[DFT (LDA)] WTi2CaO8 (C2/m) (remark: doubtful: it includes the strain energy of another functional's geometry): enthalpy of formation = -3.10 eV/atom
[r2SCAN+D3(BJ)] PdP2S6 (C2), sheet, 3 layers: EA = 5.62 eV
[rVV10] SnZrS2Te2 (P3m1), gallium on the tin site (next to 6 S), 1 in 8: DOS near EF (about ±0.4 eV) = 0.407 states/eV per atom
[DFT-PBEsol] Co5Ir (P-62m): cell volume per atom = 11.1 Å³ per atom
[HISS] GaAl4Pt (P4/mmm): DOS near EF (about ±0.4 eV) = 0.224 states/eV per atom
[TASK] (0 1 0) HgK2Cl4 surface (C2/m), 10.4 Å film: EA = 3.71 eV
[mBEEF] FeNbP (Pnma): DOS near EF (about ±0.4 eV) = 0.387 states/eV per atom
[DFT-PBEsol] RhV3Ta2 (P6_3/mmc), titanium on the tantalum site, 1 in 12: DOS near EF (about ±0.4 eV) = 0.947 states/eV per atom
[DFT-r2SCAN] CsHSe (P21/m), (100) surface, 9.5 Å film: γ_surf = 0.16 J/m^2
[SevenNet-0 (machine-learned potential)] (1 1 0) Al4Fe5Si surface (P4/mmm), 4.0 Å film: γ_surf = 1.83 J/m^2
[PET-OMat-S (machine-learned potential)] Cu4Ni2Pt (R3m): elastic stiffness constant C44 = 54.26 GPa, isotropic Poisson ratio (VRH) = 0.322
[DFT-HSE06] Pt2Rh (I4/mmm), neutral hydrogen at an interstitial site, 27-atom cell, Pt-rich (remark: doubtful: it includes the strain energy of another functional's geometry): formation enthalpy = 0.55 eV
[OFR2] Mo2WZrS8 (P-6m2), rhenium on the molybdenum site, 1 in 6: DOS near EF (about ±0.4 eV) = 0.265 states/eV per atom
[PBEsol+DMFT] CoIr7 (Fm-3m), palladium on the cobalt site, 1 in 4: largest persistent d-electron local moment in the paramagnet = 0.789 Bohr magnetons, instantaneous d-shell moment (maximum over sites) = 1.658 Bohr magnetons
[PET-OMAD-S (machine-learned potential)] (10-11) Sn4AuPd2 surface (R-3m), 11.2 Å film: γ_surf = 0.71 J/m^2
[PET-OMAD-S (machine-learned potential)] AlZn2Mg2 (P4/mbm): elastic stiffness constant C44 = 26.44 GPa, isotropic Poisson ratio (VRH) = 0.303, speed of sound (longitudinal, polycrystalline) = 4.888 km s⁻¹, speed of sound (shear waves, polycrystal) = 2.599 km s⁻¹, elastic Debye temperature θD = 330.5 K
[DFT-PBEsol] H4Mn2P2SO9 (P1), middle pair (remark: not the ground state): a-axis lattice constant = 7.130 angstrom, unit cell dimension b = 7.564 angstrom, unit-cell edge length c = 8.029 angstrom, shortest S–S distance = 3.652 angstrom
[DFT-PBEsol] PtCs2F4Cl2 (I4/mmm): incompressibility = 14 GPa
[vdW-DF-cx] Sr2TeBr2 (P-3m1), sulfur on the bromine site, 1 in 12: calculated largest energy gap near the Fermi level = 3.352 eV, calculated ε(lowest unoccupied) − ε(highest occupied) = 0.000 eV
[DFT-HSE06] (1 0 0) IrRuLaB2 surface (I-4m2), 7.8 Å film: calculated Eg = 0.00 eV
[OFR2] YSc2Te4 (C2/m) (remark: doubtful: it includes the strain energy of another functional's geometry): enthalpy of formation = -1.40 eV/atom
[DFT-r2SCAN] Sc8Sn2Se3S3 (C2/m): enthalpy of formation = -1.61 eV/atom
[DFT-r2SCAN] D03 GaFe3 (Fm-3m), mercury on the gallium site, 1 in 8: a-axis lattice constant = 5.834 angstrom, average nearest-neighbor distance at the 8-coordinate dopant site = 2.596 angstrom, per-atom volume change ΔV/V0 = 2.054 %
[DFT-PBEsol] Ti3In, (001) film, about 10 Å thick ({10-10} on the underlying hexagonal axes), with Tl for the outermost In: electron work function = 4.07 eV
[vdW-DF3-opt1] LaSc2BiO6 (Pmm2), Pb substituting for Bi, 1 in 4: calculated largest energy gap near the Fermi level = 2.994 eV, calculated ε(lowest unoccupied) − ε(highest occupied) = 0.000 eV
[r2SCAN+rVV10] Hf2PtNiSi2 (R3m): average electron effective mass = 1.16 m₀
[PET-OMat-S (machine-learned potential)] (11-20) Ca3STe2 surface (P-3m1), 6.4 Å film: γ_surf = 0.67 J/m^2
[r2SCAN+D3(BJ)-ATM] Sn2S3Se, Sb substituting for Se in a sheet, 1 in 6: substitution energy E_sub = 2.21 eV
[SevenNet-0 (machine-learned potential)] Fe15Mn (Pm-3m), neutral iron vacancy (site 2 of 4), 32-atom cell, Fe-rich: formation enthalpy = 1.39 eV
[mTASK] Sn3TiS7Se (R3m), chlorine on the sulfur site (site 3 of 3), 1 in 14: calculated largest energy gap near the Fermi level = 1.273 eV, calculated ε(lowest unoccupied) − ε(highest occupied) = 0.000 eV
[BLYP] PtSSe, iodine on the selenium site (site 3 of 4) in a sheet, 1 in 12 (remark: doubtful: it includes the strain energy of another functional's geometry): substitution energy E_sub = 1.15 eV
[DFT-PBEsol] Cu2GeS3 (Imm2), fluorine on the sulfur site (next to 2 Cu and 2 Ge), 1 in 15: DOS near EF (about ±0.4 eV) = 0.263 states/eV per atom